compound	case	theory	ionisation energy [eV]
MgI2	isolated sheet	DFT (PBE)	6.47